Simulation summary

crystal	case	functional	remark	result
α-cristobalite SiO2(101) with 4.9 Q³ silanols per nm²	reaction O-[C3H9Si]* + HfCl4 → O-HfCl3* + [C3H9Si]Cl at a full inhibitor layer of (dimethylamino)trimethylsilane (bound by SiMe3(NMe2) + H* → SiC3H9* + C2H7N; 2.5 per nm²), less one molecule per cell,, 1.63 nm² cell, gas at 10 Pa	transition-state theory on optB88-vdW//r²SCAN+rVV10	not checked against measurements; with estimated vibrations	lg(k/s⁻¹) for the reaction starting from the adsorbed state, 250 °C -7.6
a-HfO2 with a surface OH coverage of 6.7 per nm²	(cyclopentadienyl)trimethoxohafnium adsorbed on a full inhibitor layer of butanethiol (bound by BuSH + OH* → C4H9S* + H2O; 3.3 per nm²), 1.19 nm² cell	HSE06-D3(BJ)//r²SCAN+rVV10	not checked against measurements; one patch of a glass that a learned potential made	adsorption energy of the intact molecule, negative when bound -0.77 eV
TiN(111), with a full layer of O in the places of the next N, and H on one O in three, carrying the product of O-H* + Mo(NMe2)4 → O-Mo(NMe2)3* + HNMe2	reaction Mo(NMe2)3* + H2 → MoH(NMe2)2* + HNMe2, 0.93 nm² cell	r²SCAN+rVV10	not checked against measurements; the precursor's own reaction is doubtful	activation energy Ea referenced to the adsorbed state 1.73 eV; ETS relative to the separated reactants 1.60 eV; ΔE, separated reactants → separated products 0.60 eV
bare W(110)	reaction Si2Cl6 → Si2Cl5* + Cl* at a full inhibitor layer of butanethiol (bound by BuSH → C4H9S* + ½ H2; 6.1 per nm²), less one molecule per cell,, 1.48 nm² cell, gas at 10 Pa	transition-state theory on r²SCAN+rVV10	not checked against measurements; from a constrained structure, not a true saddle; other bonds change too; the inhibitors move aside, over an unknown barrier; the reference layer relaxed to a lower form; with estimated vibrations	log10 of the net rate per site in s⁻¹ at 250 °C, ignoring competing reactions -16.9; log10 of the net rate per site in s⁻¹ at 400 °C, ignoring competing reactions -13.3; log10 of the net rate per site in s⁻¹ at 550 °C, ignoring competing reactions -11.2